Relaxed structures from a DFT study of Cu substituting for Ir at the metastable form of the coincidence interface of IrAl(110) with O-terminated α-quartz SiO2(0001)

They can include metastable forms and reference structures, such as a clean host or a free molecule. Learned potentials proposed many of the starting structures, and made any amorphous part.

A slab (Al63CuIr62O72Si30), relaxed in r2SCAN with the first 38 atoms held:
228
Lattice="0 8.4671 0 -14.9678 0 0 0 0 36.99" pbc="T T F"
Si -12.256 1.557 15.006
Si -9.775 5.786 15.06
Si -14.774 5.717 15.226
Si -7.332 1.705 15.258
Si -2.222 1.683 15.301
Si -4.748 5.97 15.283
O -13.635 0.93 15.491
O -1.036 4.882 15.821
O -11.019 5.281 15.92
O -5.954 1.797 16.132
O -8.52 5.962 16.1
O -3.39 6.124 16.163
O -8.517 1.455 16.341
O -11.308 1.643 16.339
O -3.344 1.231 16.429
O -0.981 1.627 16.401
O -5.862 5.511 16.428
O -13.757 5.891 16.5
Al -14.227 0.885 17.113
Al -2.142 5.131 17.144
Al -4.931 0.855 17.307
Al -7.631 5.021 17.32
Al -10.831 0.613 17.726
Al -10.921 5.033 17.654
Al -1.972 0.691 17.846
Al -7.91 0.736 17.88
Al -13.835 4.81 17.919
Ir -12.252 2.88 18.032
Al -4.904 4.964 17.968
Ir -9.26 7.102 18.038
Ir -6.34 2.924 18.108
Ir -0.523 2.973 18.095
Ir -9.247 3.054 18.079
Ir -3.344 3.057 18.126
Ir -12.515 7.248 18.087
Ir -3.443 7.165 18.106
Ir -0.326 7.245 18.101
Ir -6.288 7.28 18.102
O -8.822 2.949 6.507
O -11.386 7.231 6.533
O -6.108 7.225 6.503
O -13.976 2.888 6.639
O -3.599 3.044 6.625
O -1.383 7.297 6.614
O -4.638 2.219 7.546
O -7.111 6.475 7.522
O -9.697 2.211 7.646
O -12.207 6.387 7.638
O -2.294 6.424 7.62
O -14.844 2.105 7.751
Si -8.726 3.458 8.039
Si -6.166 7.689 8.05
Si -11.299 7.659 8.091
Si -13.895 3.355 8.185
Si -3.749 3.419 8.19
Si -1.383 7.644 8.193
O -6.807 0.606 8.501
O -9.346 4.841 8.516
O -12.01 0.501 8.652
O -14.556 4.714 8.691
O -4.456 4.759 8.685
O -2.088 0.479 8.78
O -7.453 3.123 8.973
O -9.988 7.355 8.985
O -12.618 3.028 9.113
O -4.998 7.318 9.1
O -0.143 7.263 9.15
O -2.616 3.024 9.271
Si -6.958 1.733 9.638
Si -9.462 5.976 9.652
Si -12.066 1.655 9.773
Si -14.558 5.887 9.796
Si -4.506 5.936 9.779
Si -2.109 1.624 9.909
O -10.598 1.927 10.387
O -5.552 2 10.398
O -13.072 6.157 10.361
O -8.028 6.235 10.361
O -3.048 6.177 10.437
O -0.646 1.852 10.547
O -8.048 1.226 10.714
O -10.532 5.475 10.755
O -13.087 1.183 10.943
O -0.581 5.444 11.009
O -5.544 5.529 10.953
O -3.143 1.176 11.079
Si -9.48 1.392 11.429
Si -11.972 5.678 11.45
Si -7.039 5.705 11.531
Si -4.626 1.5 11.629
Si -2.048 5.719 11.624
Si -14.51 1.446 11.66
O -9.898 8.418 12.018
O -12.425 4.274 12.092
O -7.536 4.277 12.093
O -5.269 0.191 12.315
O -0.003 0.113 12.444
O -2.608 4.389 12.351
O -9.351 2.458 12.634
O -11.879 6.806 12.6
O -14.395 2.66 12.717
O -1.992 6.894 12.728
O -4.542 2.653 12.759
O -7.023 6.765 12.758
Si -10.856 7.894 13.214
Si -13.337 3.734 13.309
Si -8.474 3.653 13.253
Si -6.18 7.952 13.445
Si -3.584 3.741 13.456
Si -1.024 7.924 13.505
O -11.644 0.686 13.802
O -9.443 4.783 13.838
O -14.134 4.964 13.961
O -7.19 0.518 14.16
O -1.985 0.584 14.167
O -4.54 4.839 14.158
O -12.414 3.055 14.43
O -9.994 7.245 14.399
O -7.552 3.094 14.463
O -2.671 3.042 14.601
O -5.19 7.35 14.59
O -0.249 7.176 14.694
Ir -9.373 0.67 20.048
Al -13.834 2.769 19.975
Al -10.835 2.796 20.022
Ir -12.357 4.907 20.046
Al -10.862 7.022 19.958
Al -1.871 7.025 20.027
Ir -12.336 0.679 20.074
Ir -6.38 0.694 20.11
Ir -3.386 0.686 20.082
Ir -0.398 0.719 20.09
Al -7.86 2.807 20.064
Al -4.87 2.785 20.083
Al -1.899 2.818 20.115
Ir -9.376 4.923 20.075
Ir -6.383 4.921 20.092
Ir -3.372 4.942 20.132
Ir -0.376 4.913 20.075
Al -13.87 7.047 20.097
Al -7.86 7.015 20.055
Al -4.878 7.049 20.11
Al -13.839 0.695 22.129
Al -10.873 0.684 22.131
Al -7.877 0.684 22.144
Al -1.892 0.694 22.136
Al -13.861 4.916 22.116
Al -10.848 4.92 22.123
Al -7.89 4.922 22.146
Al -4.879 0.689 22.165
Ir -12.355 2.806 22.167
Ir -9.368 2.784 22.181
Ir -6.377 2.802 22.209
Ir -3.39 2.804 22.21
Ir -0.374 2.796 22.195
Al -4.886 4.924 22.153
Al -1.867 4.926 22.158
Ir -12.349 7.018 22.167
Ir -9.378 7.041 22.178
Ir -6.384 7.029 22.201
Ir -3.372 7.037 22.21
Ir -0.391 7.047 22.183
Ir -12.353 4.907 24.246
Ir -12.353 0.68 24.26
Ir -9.37 0.675 24.283
Ir -6.385 0.673 24.28
Ir -3.381 0.681 24.282
Ir -0.379 0.677 24.267
Al -13.855 2.798 24.297
Al -10.859 2.793 24.292
Al -7.869 2.795 24.299
Al -4.88 2.797 24.332
Al -1.876 2.798 24.292
Ir -9.367 4.912 24.272
Ir -6.386 4.916 24.283
Ir -3.38 4.911 24.273
Ir -0.377 4.918 24.265
Al -13.848 7.034 24.263
Al -10.866 7.035 24.294
Al -7.892 7.034 24.297
Al -4.879 7.033 24.292
Al -1.871 7.035 24.314
Al -13.859 0.699 26.386
Al -10.861 0.684 26.446
Al -4.919 0.692 26.407
Al -1.848 0.675 26.378
Ir -12.348 2.783 26.357
Ir -9.359 2.796 26.367
Ir -6.374 2.804 26.384
Ir -3.35 2.79 26.404
Ir -0.406 2.817 26.389
Al -13.817 4.905 26.37
Al -10.881 4.918 26.38
Al -7.884 4.904 26.442
Al -4.868 4.914 26.382
Al -1.899 4.933 26.379
Ir -12.375 7.047 26.354
Ir -9.377 7.039 26.382
Ir -6.391 7.036 26.366
Ir -3.398 7.05 26.359
Ir -0.334 7.023 26.38
Al -7.863 0.704 26.457
Ir -3.388 0.614 28.405
Ir -0.402 0.67 28.441
Ir -12.393 4.813 28.433
Ir -6.367 4.94 28.449
Ir -0.362 4.94 28.391
Ir -3.361 5.032 28.432
Ir -9.385 0.639 28.514
Ir -6.311 0.677 28.54
Ir -12.376 0.814 28.49
Ir -9.4 4.974 28.455
Al -1.812 7.047 28.546
Al -13.942 2.785 28.608
Al -10.792 2.865 28.562
Al -4.816 2.877 28.559
Al -11.006 6.979 28.568
Al -4.922 6.994 28.57
Al -7.858 7.085 28.599
Cu -7.887 2.742 28.713
Ir -1.916 2.807 28.844
Ir -13.791 7.108 28.81
Al -7.887 4.666 30.274
Al -10.887 0.703 30.374
Al -1.977 1.001 30.423
Al -1.869 4.629 30.372
Al -13.833 5.357 30.402
Al -4.805 0.672 30.476

A slab (Al63CuIr62O72Si30), relaxed in r2SCAN with the first 38 atoms held:
228
Lattice="0 8.4671 0 -14.9678 0 0 0 0 36.99" pbc="T T F"
Si -12.256 1.557 15.006
Si -9.775 5.786 15.06
Si -14.774 5.717 15.226
Si -7.332 1.705 15.258
Si -2.222 1.683 15.301
Si -4.748 5.97 15.283
O -13.635 0.93 15.491
O -1.036 4.882 15.821
O -11.019 5.281 15.92
O -5.954 1.797 16.132
O -8.52 5.962 16.1
O -3.39 6.124 16.163
O -8.517 1.455 16.341
O -11.308 1.643 16.339
O -3.344 1.231 16.429
O -0.981 1.627 16.401
O -5.862 5.511 16.428
O -13.757 5.891 16.5
Al -14.227 0.885 17.113
Al -2.142 5.131 17.144
Al -4.931 0.855 17.307
Al -7.631 5.021 17.32
Al -10.831 0.613 17.726
Al -10.921 5.033 17.654
Al -1.972 0.691 17.846
Al -7.91 0.736 17.88
Al -13.835 4.81 17.919
Ir -12.252 2.88 18.032
Al -4.904 4.964 17.968
Ir -9.26 7.102 18.038
Ir -6.34 2.924 18.108
Ir -0.523 2.973 18.095
Ir -9.247 3.054 18.079
Ir -3.344 3.057 18.126
Ir -12.515 7.248 18.087
Ir -3.443 7.165 18.106
Ir -0.326 7.245 18.101
Ir -6.288 7.28 18.102
O -8.824 2.95 6.51
O -11.39 7.23 6.537
O -6.108 7.229 6.505
O -13.979 2.891 6.641
O -3.6 3.049 6.627
O -1.384 7.301 6.617
O -4.642 2.225 7.546
O -7.113 6.48 7.524
O -12.211 6.388 7.644
O -2.298 6.429 7.621
O -9.699 2.215 7.65
O -14.848 2.109 7.752
Si -8.728 3.462 8.041
Si -11.303 7.661 8.094
Si -6.168 7.694 8.051
Si -13.899 3.358 8.188
Si -3.752 3.424 8.191
Si -1.386 7.647 8.196
O -6.807 0.612 8.501
O -9.346 4.847 8.515
O -12.012 0.504 8.652
O -14.56 4.717 8.694
O -4.457 4.765 8.686
O -2.09 0.483 8.782
O -7.455 3.127 8.977
O -9.992 7.358 8.989
O -12.623 3.03 9.116
O -5.001 7.323 9.103
O -0.148 7.266 9.155
O -2.62 3.028 9.273
Si -6.961 1.736 9.64
Si -9.465 5.978 9.654
Si -12.07 1.657 9.775
Si -14.562 5.889 9.799
Si -4.508 5.941 9.781
Si -2.112 1.628 9.911
O -10.602 1.929 10.39
O -5.555 2.004 10.402
O -13.076 6.16 10.365
O -8.032 6.236 10.365
O -3.051 6.182 10.44
O -0.649 1.858 10.548
O -8.052 1.227 10.714
O -10.536 5.473 10.754
O -13.092 1.182 10.944
O -0.585 5.446 11.012
O -5.547 5.53 10.953
O -3.145 1.179 11.082
Si -9.483 1.392 11.43
Si -11.975 5.677 11.451
Si -7.042 5.705 11.532
Si -4.629 1.499 11.631
Si -2.053 5.718 11.626
Si -14.514 1.445 11.661
O -9.9 8.418 12.018
O -12.43 4.272 12.09
O -7.538 4.276 12.092
O -5.272 0.187 12.312
O -2.616 4.385 12.345
O -0.011 0.11 12.439
O -9.352 2.456 12.636
O -11.878 6.803 12.603
O -14.396 2.655 12.723
O -1.996 6.886 12.737
O -4.545 2.647 12.767
O -7.025 6.762 12.761
Si -10.857 7.893 13.215
Si -13.339 3.732 13.31
Si -8.475 3.652 13.254
Si -6.181 7.951 13.445
Si -3.586 3.738 13.457
Si -1.027 7.922 13.506
O -11.646 0.685 13.802
O -9.444 4.783 13.837
O -14.135 4.962 13.961
O -7.189 0.519 14.159
O -1.986 0.582 14.168
O -4.54 4.839 14.159
O -12.413 3.056 14.43
O -9.993 7.245 14.4
O -7.553 3.095 14.465
O -2.669 3.043 14.601
O -5.19 7.351 14.59
O -0.246 7.177 14.694
Ir -9.373 0.671 20.047
Al -13.836 2.77 19.974
Al -10.835 2.798 20.019
Ir -12.359 4.909 20.046
Al -10.863 7.023 19.959
Al -1.872 7.026 20.029
Ir -12.337 0.68 20.075
Ir -6.379 0.695 20.11
Ir -3.386 0.689 20.085
Ir -0.4 0.72 20.089
Al -7.86 2.809 20.061
Al -4.87 2.787 20.082
Al -1.899 2.82 20.115
Ir -9.376 4.925 20.075
Ir -6.382 4.923 20.093
Ir -3.372 4.942 20.134
Ir -0.377 4.914 20.074
Al -13.871 7.048 20.098
Al -7.859 7.018 20.056
Al -4.877 7.051 20.112
Al -13.844 0.695 22.131
Al -10.876 0.684 22.127
Al -7.874 0.686 22.144
Al -1.891 0.693 22.141
Al -13.865 4.917 22.12
Al -10.852 4.923 22.121
Al -7.889 4.927 22.144
Al -4.877 0.689 22.169
Ir -12.355 2.808 22.163
Ir -9.37 2.787 22.174
Ir -6.378 2.805 22.205
Ir -3.391 2.805 22.212
Ir -0.376 2.796 22.192
Al -4.883 4.929 22.155
Al -1.868 4.928 22.163
Ir -12.352 7.019 22.17
Ir -9.378 7.044 22.177
Ir -6.382 7.033 22.205
Ir -3.371 7.038 22.215
Ir -0.393 7.047 22.183
Ir -12.355 0.678 24.26
Ir -9.375 0.68 24.272
Ir -6.379 0.674 24.286
Ir -3.377 0.68 24.291
Ir -0.381 0.677 24.27
Al -13.84 2.798 24.281
Al -10.861 2.796 24.288
Al -7.871 2.8 24.282
Al -4.9 2.799 24.315
Al -1.879 2.798 24.287
Ir -12.357 4.91 24.253
Ir -9.371 4.917 24.262
Ir -6.381 4.925 24.285
Ir -3.38 4.917 24.285
Ir -0.383 4.916 24.266
Al -13.86 7.032 24.267
Al -10.87 7.037 24.294
Al -7.886 7.04 24.303
Al -4.873 7.039 24.308
Al -1.869 7.037 24.321
Ir -3.412 2.784 26.348
Ir -0.367 2.813 26.333
Al -13.863 0.691 26.396
Al -10.861 0.687 26.443
Al -7.877 0.684 26.413
Al -4.897 0.691 26.443
Al -1.85 0.692 26.436
Ir -12.339 2.781 26.364
Ir -9.34 2.799 26.361
Ir -6.41 2.802 26.391
Al -13.836 4.91 26.392
Al -10.875 4.919 26.375
Al -7.882 4.933 26.402
Al -4.872 4.923 26.406
Al -1.904 4.914 26.42
Ir -12.394 7.046 26.357
Ir -0.353 7.018 26.388
Ir -9.391 7.052 26.376
Ir -6.367 7.052 26.388
Ir -3.37 7.055 26.387
Cu -1.899 2.798 28.403
Ir -12.379 4.808 28.429
Ir -9.377 5.025 28.415
Ir -6.408 4.981 28.424
Ir -9.368 0.587 28.516
Ir -6.374 0.648 28.523
Ir -3.37 0.662 28.532
Ir -0.37 0.72 28.506
Ir -12.364 0.783 28.497
Ir -0.389 4.88 28.464
Ir -3.364 4.958 28.492
Al -13.899 2.778 28.601
Al -10.718 2.86 28.566
Al -4.923 2.894 28.551
Al -11.035 6.974 28.568
Al -4.855 6.98 28.593
Al -1.791 7.04 28.602
Al -7.858 7.057 28.637
Ir -7.924 2.778 28.823
Ir -13.834 7.078 28.819
Al -10.879 0.672 30.387
Al -4.9 0.724 30.427
Al -1.802 1.445 30.391
Al -1.945 4.196 30.357
Al -7.899 4.572 30.364
Al -13.828 5.297 30.388
